We ran DD-PBE0 on an O vacancy in amorphous Ga2O3 (Fermi level at the conduction band minimum, against ½O2) (remark: a learned potential made the glass; not checked against measurements) and found that its standard deviation over sites of the formation energy (charge +2) is 0.67 eV.

We ran HISS on vacant O site in amorphous Sn–Zn oxide (Sn:Zn = 2:1) (Fermi level at the conduction band edge, relative to ½O2) (remark: a learned potential made the glass; not checked against measurements; some of its traps are shallow in r2SCAN, and may ionise in a larger cell) and found that its standard deviation over sites of the formation energy (charge 0) is 0.54 eV.

When a-InGaZnO (In:Ga:Zn = 1:1:2) with one O atom replaced by F (EF at the conduction band edge, referenced to half the total energies of F2 and O2) is calculated with HSE06 (remark: a learned potential made the glass; not checked against measurements), the standard deviation over sites of the formation energy (charge +1) is 0.30 eV.

When vacant O site in amorphous In–Sn oxide (In:Sn = 9:1) (Fermi level at the conduction band edge, relative to ½O2) is calculated with HSE06 (remark: a learned potential made the glass; not checked against measurements; some of its traps are shallow in r2SCAN, and may ionise in a larger cell; at some sites another trap is over 1 eV lower), the standard deviation over sites of the formation energy (charge 0) is 0.54 eV.

We ran HISS on one H sitting in an O vacancy of amorphous Sn-Zn oxide having Sn:Zn = 1:1 (EF at the conduction band edge, referenced to half the total energies of O2 and H2) (remark: a learned potential made the glass; not checked against measurements) and found that its standard deviation over sites of the formation energy (charge +1) is 0.58 eV.

We ran r²SCAN on Cl on O's site in amorphous In-Ga-Zn oxide (In:Ga:Zn = 3:2:1) (Fermi level at the conduction band minimum, against ½Cl2 and ½O2) (remark: a learned potential made the glass; not checked against measurements) and found that its standard deviation over sites of the formation energy (charge +1) is 0.54 eV.

When interstitial H in amorphous In-W-O with an In/W atomic ratio of 14/1 (Fermi level at the conduction band edge, relative to ½H2) is calculated with DD-PBE0 (remark: a learned potential made the glass; not checked against measurements; single trapped electrons weren't searched, and may be lower in hybrids), the standard deviation over sites of the formation energy (charge +1) is 0.25 eV and the standard deviation over sites of the formation energy (charge -1, counting only the hydride at -1) is 0.23 eV.

When H_O in a-InGaSnZnO (In:Ga:Sn:Zn = 2:1:1:2) (EF at the conduction band edge, referenced to half the total energies of O2 and H2) is calculated with HSE06 (relaxed in HSE06) (remark: a learned potential made the glass; not checked against measurements), the standard deviation over sites of the formation energy (charge +1) is 0.48 eV.

We ran HSE06 (relaxed in HSE06) on N on O's site in amorphous In-Ga-Zn oxide (In:Ga:Zn = 2:3:1) (Fermi level at the conduction band minimum, against ½N2 and ½O2) (remark: a learned potential made the glass; not checked against measurements, and a related check on crystals missed) and found that its standard deviation over sites of the formation energy (charge +1) is 0.52 eV.

We ran DD-PBE0 on interstitial Cl in amorphous In-Zn oxide (In:Zn = 1:3) (Fermi level at the conduction band minimum, against ½Cl2) (remark: a learned potential made the glass; not checked against measurements) and found that its standard deviation over sites of the formation energy (charge -1) is 0.24 eV.

We ran r²SCAN on vacant O site in amorphous In–Sn oxide (In:Sn = 5:1) (Fermi level at the conduction band edge, relative to ½O2) (remark: a learned potential made the glass; not checked against measurements) and found that its standard deviation over sites of the formation energy (charge +2) is 0.66 eV.

When the Cl dopant at the O site of amorphous In-Zn-O with cation ratio In:Zn = 1:5 (EF at the conduction band edge, referenced to half the total energies of Cl2 and O2) is calculated with r²SCAN (remark: a learned potential made the glass; not checked against measurements; some sites trap no further electrons), the standard deviation over sites of the formation energy (charge +1) is 0.32 eV.

We ran HSE06 on one H sitting in an O vacancy of amorphous In-Hf oxide having In:Hf = 5:1 (EF at the conduction band edge, referenced to half the total energies of O2 and H2) (remark: a learned potential made the glass; not checked against measurements) and found that its standard deviation over sites of the formation energy (charge +1) is 0.37 eV.

When one H substituting for O in amorphous Ga-Sn-Zn oxide (Ga:Sn:Zn = 1:2:4) (EF at the conduction band edge, referenced to half the total energies of O2 and H2) is calculated with HSE06 (remark: a learned potential made the glass; not checked against measurements), the standard deviation over sites of the formation energy (charge +1) is 0.43 eV.

We ran r²SCAN on one H sitting in an O vacancy of amorphous In-Si oxide having In:Si = 5:1 (EF at the conduction band edge, referenced to half the total energies of O2 and H2) (remark: a learned potential made the glass; not checked against measurements) and found that its standard deviation over sites of the formation energy (charge +1) is 0.40 eV.

When the F dopant at the O site of amorphous Ga-Zn-O with cation ratio Ga:Zn = 2:1 (EF at the conduction band edge, referenced to half the total energies of F2 and O2) is calculated with r²SCAN (remark: a learned potential made the glass; not checked against measurements), the standard deviation over sites of the formation energy (charge +1) is 0.42 eV and the standard deviation over sites of the formation energy (charge -1) is 0.48 eV.

We ran HSE06 on Cl interstitial in low-density amorphous InGaZnO4 (5.24 g/cm³) (Fermi level at the conduction band edge, relative to ½Cl2) (remark: a learned potential made the glass; not checked against measurements) and found that its standard deviation over sites of the formation energy (charge -1) is 0.22 eV.

When an O vacancy in amorphous In-Ta oxide (In:Ta = 5:1) (Fermi level at the conduction band minimum, against ½O2) is calculated with r²SCAN (remark: a learned potential made the glass; not checked against measurements; single trapped electrons weren't searched, and may be lower in hybrids; some of its traps are shallow in r2SCAN, and may ionise in a larger cell; at some sites another trap is over 1 eV lower), the standard deviation over sites of the formation energy (charge 0) is 0.62 eV.